According to r2SCAN, a silicon–vacancy defect pair (Si_Ga–Vac_Ga) in gallium monoarsenide (charge 0, Cs symmetry, local vibrational mode: the 3rd highest of 3) (remark: the ground state's spin is unsure) has a harmonic wavenumber of 354 cm⁻¹, an ω_harm (64-site cell, 1 k-point) of 354 cm⁻¹ and a harmonic vibrational frequency with silicon-30 substituted for the defect's silicon-28 atom of 344 cm⁻¹.
At the PBEsol at r2SCAN's lattice level, a molybdenum–nitrogen defect pair (Mo_In–N_O) in cubic diindium trioxide (charge +2, C1 symmetry, local vibrational mode: the 2nd highest of 4 found about its light atoms, mostly of atoms other than the defect's N) (remark: its lab check passed, but had no case like this) shows a harmonic wavenumber of 652 cm⁻¹.
According to PBEsol at r2SCAN's lattice, a carbon atom occupying an oxygen lattice site (C_O) in ferroelectric orthorhombic hafnium(IV) oxide (charge +3, at a 4-fold site of O, C1 symmetry, local vibrational mode: the highest of 2) (remark: its lab check passed, but had no case like this) has a harmonic wavenumber of 1041 cm⁻¹.
At the PBEsol at r2SCAN's lattice level, the carbon self-interstitial (Cᵢ) in 3C-carborundum (3C polytype, charge 0, D2d symmetry, local vibrational mode: the 2nd highest of 2, 2-fold degenerate) (remark: the ground state's spin is unsure) shows a harmonic wavenumber of 998 cm⁻¹.
At the rev-vdW-DF2 level, the band of the wag of CH2 bonded to C and Ir (one mode per cell) at the reacting site after the step Ru(EtCp)2 → C14H17Ru* + H* (Ru(EtCp)2 dissociates at a C-H bond of an ethyl's CH3) on Ir(111), with a quarter layer of O in fcc hollows (2×2) (1.0 nm² cell) (remark: such values missed their lab check in r2SCAN+rVV10; the product may have lower forms) shows a harmonic wavenumber of 1100 cm⁻¹.
According to rev-vdW-DF2, the band of the antisymmetric Mo-Cl stretch of Cl bonded to Mo (one mode per cell) at the reacting site after the step O-H* + MoCl5 → O-MoCl4* + HCl on α-cristobalite SiO2(101) with 4.9 single silanols per nm² (1.6 nm² cell) (remark: such values missed their lab check in r2SCAN+rVV10; the product may have lower forms; less sure, as it couples to atoms that were held) has a harmonic wavenumber of 422 cm⁻¹.
At the rev-vdW-DF2 level, the band of the antisymmetric C-H stretch of CH3 bonded to Ge (2 modes per cell) at the reacting site before the step CH3* + H* → CH4(g) (at two bonded surface atoms (Ge-CH3 and Ge-H)) on Si(110) with adsorbed H covering the rest of the surface (supercell cross-section 1.3 nm²) shows an intensity-weighted average harmonic wavenumber of 3044 cm⁻¹.
According to r2SCAN+rVV10, the band of the symmetric W-C stretch of C bonded to O and W (mixed with the skeletal bend at C bonded to O and W; one mode per cell) at the reacting site after the step W(CO)6 → W(CO)5* + CO* on bare Mo(110) (1.1 nm² cell) (remark: such values missed their lab check in r2SCAN+rVV10; the product may have lower forms) has a harmonic wavenumber of 432 cm⁻¹.
According to r2SCAN+rVV10, a gain peak (mostly the antisymmetric N-C stretch of CH3 bonded to N) in the infrared difference spectrum (after less before, reacting groups only, field normal to the surface, 20 cm-1 line width) of the step Ge-H* + Hf(NMe2)4 → Ge-Hf(NMe2)3* + HNMe2 on fully H-covered Ge(111) surface (one terminal H per first-layer Ge) (supercell cross-section 1.2 nm²) (remark: the product may have lower forms) has a harmonic wavenumber of 1173 cm⁻¹.
At the HSE06 at r2SCAN's lattice level, a phosphorus–hydrogen defect pair (P_Te–Hᵢ) in cadmium(II) telluride (charge 0, C3v symmetry, local vibrational mode: the 2nd highest of 4, a bend or wag of H across its bond to P, 2-fold degenerate) (remark: the structure may be metastable in r2SCAN) shows an ω_harm (64-site cell, 1 k-point) of 537 cm⁻¹.
According to PBEsol, the band of the umbrella of CH3 bonded to N (6 modes per cell) at the reacting site after the step O-H* + Hf(NMe2)4 → O-Hf(NMe2)3* + HNMe2 on hydroxylated MgO(111), with 13.1 bridging OH per nm² (supercell cross-section 0.9 nm²) (remark: such values missed their lab check in r2SCAN+rVV10; the product may have lower forms) has an intensity-weighted average harmonic wavenumber of 1363 cm⁻¹.
At the r2SCAN+rVV10 level, the band of the antisymmetric N-H stretch of weakly hydrogen-bonded NH2 bonded to Al (2 modes per cell) at the reacting site before the step N-H* + N-Hf(NH2)3* → (N)2Hf(NH2)2* + NH3 (earlier: HfCl4 binds at N-H and loses Cl as HCl, then NH3 replaces the grafted group's Cl with NH2, releasing HCl (three times)) on (10-10) face of AlN whose topmost Al atoms each carry one NH₂ and whose topmost N atoms each carry one H (supercell cross-section 0.9 nm²) shows an intensity-weighted average harmonic wavenumber of 3566 cm⁻¹ and a harmonic wavenumber after deuteration (H → D) of 2622 cm⁻¹.